Simulation summary

Mn2RuPt9 in #164; r²SCAN; mass density: 18.08 g/cm^3; energy above the convex hull of competing phases: 16 meV/atom; cohesive energy: 5.66 eV/atom; electronic DOS g(EF): 0.64 per eV per atom
HfMn6Ge6 in P6/mmm; r²SCAN; mass density: 8.59 g/cm^3; energy above the convex hull of competing phases: 6 meV/atom; cohesive energy: 4.03 eV/atom; electronic DOS g(EF): 0.25 per eV per atom
CoMnO2 in #166; r²SCAN+U; mass density: 5.89 g/cm^3; energy above the convex hull of competing phases: 12 meV/atom
OsC3O3I3 in #2; r²SCAN+rVV10; mass density: 4.50 g/cm^3; energy above the convex hull of competing phases: 55 meV/atom; cohesive energy: 5.03 eV/atom
TmNi2B2 in C2/c, no spin; PBE; mass density: 8.59 g/cm^3; electronic DOS g(EF): 0.50 per eV per atom
Ca2AgGa in #225; r²SCAN; mass density: 4.34 g/cm^3; energy above the convex hull of competing phases: 45 meV/atom; cohesive energy: 2.84 eV/atom; electronic DOS g(EF): 0.60 per eV per atom
PaAuSi in #109; r²SCAN; mass density: 12.23 g/cm^3; cohesive energy: 5.35 eV/atom; electronic DOS g(EF): 0.418 per eV per atom
Cr2Fe3NiPt2 in #6; r²SCAN; mass density: 11.51 g/cm^3; energy above the convex hull of competing phases: 98 meV/atom; cohesive energy: 4.80 eV/atom; electronic DOS g(EF): 0.80 per eV per atom
L12 TiPd3; r²SCAN; mass density: 10.33 g/cm^3; energy above the convex hull of competing phases: 9 meV/atom; cohesive energy: 4.90 eV/atom; electronic DOS g(EF): 0.30 per eV per atom
NaGd2ScS5 in #63; PBE; mass density: 4.25 g/cm^3; cohesive energy: 4.98 eV/atom
K2SiH6 in #164; r²SCAN; mass density: 1.69 g/cm^3; energy above the convex hull of competing phases: 18 meV/atom; cohesive energy: 2.50 eV/atom
ScAsO4 in #13; PBE; mass density: 4.78 g/cm^3; energy above the convex hull of competing phases: 83 meV/atom; cohesive energy: 5.40 eV/atom
C4H2O4 in #11; r²SCAN+rVV10; mass density: 2.02 g/cm^3; energy above the convex hull of competing phases: 303 meV/atom; cohesive energy: 5.33 eV/atom
LiMg2OsH5 in I4mm; r²SCAN; mass density: 5.28 g/cm^3; energy above the convex hull of competing phases: 69 meV/atom; cohesive energy: 3.07 eV/atom
Cs2Se in P-3m1; rev-vdW-DF2; mass density: 4.03 g/cm^3; vs lab value: Cs2Se (phase not stated): density = 4.39 g/cm³ (pycnometric)
LaRu2IrBe2 in Cmmm; r²SCAN; mass density: 10.12 g/cm^3; cohesive energy: 5.55 eV/atom; electronic DOS g(EF): 0.62 per eV per atom
Mg5Be2B12 in #166; PBE; mass density: 2.59 g/cm^3; energy above the convex hull of competing phases: 26 meV/atom; cohesive energy: 4.83 eV/atom; electronic DOS g(EF): 0.21 per eV per atom
CsAlI4 in #186; r²SCAN+rVV10; mass density: 3.71 g/cm^3; energy above the convex hull of competing phases: 61 meV/atom; cohesive energy: 2.84 eV/atom
CsCl-type TlI in #221; r²SCAN; mass density: 7.19 g/cm^3; energy above the convex hull of competing phases: 20 meV/atom; cohesive energy: 2.41 eV/atom; vs lab value: density = 7.45 g/cm³ (cubic, calculated from unit cell), cohesive energy = 98.9 kcal/mol (CsCl type)
HgF2 in #119; r²SCAN; mass density: 8.70 g/cm^3; energy above the convex hull of competing phases: 179 meV/atom; cohesive energy: 2.17 eV/atom; vs lab value: HgF2 (Fm-3m): cohesive energy = 2.25 eV per atom (heats of formation)
Sc2Be17 in #166; PBE; mass density: 2.26 g/cm^3; cohesive energy: 3.95 eV/atom; electronic DOS g(EF): 0.20 per eV per atom; vs lab value: Sc2Be17 (phase not stated): density = 2.146 g/cm³ (X-ray density)
Ca3WO6 in #148; r²SCAN; mass density: 4.79 g/cm^3; energy above the convex hull of competing phases: -54 meV/atom; cohesive energy: 6.19 eV/atom
Ac2MgSb4 in Pm; r²SCAN+rVV10; mass density: 6.97 g/cm^3; energy above the convex hull of competing phases: 7 meV/atom; cohesive energy: 3.92 eV/atom; electronic DOS g(EF): 0.14 per eV per atom
BaV4O9 in #13; r²SCAN+U; mass density: 4.78 g/cm^3; energy above the convex hull of competing phases: 4 meV/atom